First-principles data

## TaSc6O12 (space group R-3, rhombohedral)
DFT-r2SCAN results
remark: without LO-TO splitting
highest zone-center phonon: 778 cm-1

## MoPO4 (space group Cmcm, orthorhombic)
r2SCAN+U results
remark: without LO-TO splitting
highest zone-center phonon: 1206 cm-1

## Co2FeSnO6 (space group R3)
r2SCAN+U results
remark: without LO-TO splitting
highest zone-center phonon: 666 cm-1

## Sr5O13P3 (space group P63/m, hexagonal)
DFT-r2SCAN results
remark: without LO-TO splitting
highest zone-center phonon: 1096 cm-1

## IrAg2F8 (space group C2/m, monoclinic)
r2SCAN+rVV10 results
remark: has imaginary modes; without LO-TO splitting
highest zone-center phonon: 616 cm-1

## PtNa2S2 (space group Cmc21, orthorhombic)
DFT-r2SCAN results
remark: without LO-TO splitting
highest zone-center phonon: 356 cm-1

## TiS2 (space group R-3m)
r2SCAN+rVV10 results
remark: without LO-TO splitting
highest zone-center phonon: 378 cm-1

## β-TiAl2O5
DFT-r2SCAN results
remark: without LO-TO splitting
highest zone-center phonon: 896 cm-1

## BaCaH2P2O8 (space group P21/c, monoclinic)
DFT-r2SCAN results
remark: without LO-TO splitting
highest zone-center phonon: 2795 cm-1

## epsilon-MoO3
r2SCAN+rVV10 results
remark: without LO-TO splitting
highest zone-center phonon: 1048 cm-1
lab value: MoO3 (Pnma): highest zone-centre phonon = 1004 cm⁻¹ (298 K, b_u Mo-O stretch, infrared)

## Sr2MnNbO6 (space group I4/m)
r2SCAN+U results
remark: has imaginary modes; without LO-TO splitting
highest zone-center phonon: 823 cm-1

## LiBrO4·3H2O (space group P63mc, hexagonal)
r2SCAN+rVV10 results
remark: without LO-TO splitting
highest zone-center phonon: 3681 cm-1